Computed values

## an extra Sn atom in amorphous Ti37Al27C36, relaxed from the largest voids, mean over sites
r2SCAN results
remark: not checked against measurements; a learned potential made the glass
solution energy with bulk tin as the reference state: 1.34 eV

## TiAlN₂ (I4₁/amd, tetragonal), ruthenium at an interstitial site, chemically ordered alloy
PBEsol on r2SCAN geometries results
remark: not checked against measurements
impurity formation energy of Ru with μ_Ru = E_bulk(Ru): 9.16 eV

## vitreous HfO₂, one H2 molecule, at the minimum-energy site of one simulation cell, centre 2.14 Å from the closest atom of the guest-free glass, closest contact H···O = 2.08 Å
r2SCAN on r2SCAN+rVV10 geometries results
remark: not checked against measurements; a learned potential made the glass; bonds of the glass change; for the intact gas, which may also react with the glass
solution energy E_sol (gas-phase reference, negative = bound): 0.34 eV

## an extra Co atom in amorphous GeSe2, charge +1, Fermi level at mid-gap, mean over cells' lowest sites
HSE06 on r2SCAN geometries results
remark: not checked against measurements; a learned potential made the glass; the guest binds to a flaw of the glass in some cells; the glass settled further in some cells
solution energy relative to a free Co atom: -3.41 eV